{"compound": "Y3HfN4", "space_group": "Cmmm", "method": "r2SCAN meta-GGA", "modulus of elasticity in shear [GPa]": 147, "tensile modulus [GPa]": 353}